DFT results

At the r2SCAN+U level, monoclinic Sr$_{2}$FeF$_{7}$ [P2$_{1}$/c] shows a closest Fe–F contact distance of 1.96 Å and a closest Sr–F contact distance of 2.42 Å.
According to r2SCAN+rVV10, monoclinic C$_{13}$H$_{9}$ClN$_{2}$O$_{2}$ [P2$_{1}$] has a closest H–O contact distance of 0.99 Å, a closest C–H contact distance of 1.08 Å, a closest C–O contact distance of 1.23 Å, a N–N nearest-neighbor distance of 1.26 Å, a C–C nearest-neighbor distance of 1.37 Å and a closest C–Cl contact distance of 1.74 Å.
At the r2SCAN level, monoclinic Na$_{2}$Sc$_{2}$ZrS$_{6}$ [C2/m] shows a closest Zr–S contact distance of 2.57 Å, a closest Sc–S contact distance of 2.58 Å and a closest Na–S contact distance of 2.87 Å.
According to r2SCAN, Ti3NbC2 [R-3m] has a closest Ti–C contact distance of 2.11 Å and a closest Nb–C contact distance of 2.14 Å.
According to r2SCAN, cubic Ir$_{2}$CoGa [Fm$\bar{3}$m] has a closest Ir–Co contact distance of 2.59 Å and a closest Ir–Ga contact distance of 2.59 Å.
At the r2SCAN+U level, trigonal Ba$_{2}$Mo$_{2}$F$_{11}$ [P3$_{2}$] shows a closest Mo–F contact distance of 1.92 Å and a closest Ba–F contact distance of 2.41 Å.
At the r2SCAN level, rhombohedral Ba$_{4}$HfIr$_{3}$O$_{12}$ [R$\bar{3}$m] shows a closest Ir–O contact distance of 2.00 Å, a closest Hf–O contact distance of 2.06 Å and a closest Ba–O contact distance of 2.83 Å.
According to r2SCAN+rVV10, tetragonal Ba$_{5}$PdSe$_{4}$ [I4/mmm] has a closest Ba–Pd contact distance of 3.24 Å and a closest Ba–Se contact distance of 3.28 Å.
According to r2SCAN, tetragonal MgNb$_{4}$Ir$_{5}$ [P4/mmm] has a closest Nb–Ir contact distance of 2.71 Å and a closest Mg–Ir contact distance of 2.73 Å.
According to r2SCAN+rVV10, tetragonal Fr$_{2}$InCl$_{4}$ [I4/mmm] has a closest In–Cl contact distance of 2.66 Å and a closest Fr–Cl contact distance of 3.50 Å.
At the r2SCAN level, tetragonal Y$_{2}$AgIn$_{2}$ [P4/mbm] shows a closest Ag–In contact distance of 2.84 Å and a closest Y–In contact distance of 3.10 Å.
At the r2SCAN level, monoclinic Hf$_{4}$Cu$_{2}$In$_{5}$ [P2/m] shows a Cu–Cu nearest-neighbor distance of 2.55 Å, a closest Hf–Cu contact distance of 2.69 Å, a closest Cu–In contact distance of 2.78 Å and an In–In nearest-neighbor distance of 2.95 Å.
According to r2SCAN, tetragonal Pr$_{2}$Pt$_{2}$In [P4/mbm] has a Pt–Pt nearest-neighbor distance of 2.86 Å, a closest Pr–Pt contact distance of 2.95 Å and a closest Pt–In contact distance of 3.10 Å.
At the r2SCAN+U level, monoclinic Nb$_{9}$MoO$_{25}$ [C2] shows a closest Mo–O contact distance of 1.77 Å and a closest Nb–O contact distance of 1.81 Å.
At the r2SCAN+U level, monoclinic Cu$_{2}$Cd(SeO$_{3}$)$_{2}$Cl$_{2}$ [C2/c] shows a closest Se–O contact distance of 1.68 Å, a closest Cu–O contact distance of 1.94 Å, a closest Cd–O contact distance of 2.36 Å and a closest Cd–Cl contact distance of 2.64 Å.
According to r2SCAN, orthorhombic MgFeAl$_{4}$ [Pmma] has a closest Fe–Al contact distance of 2.41 Å and a closest Mg–Fe contact distance of 2.73 Å.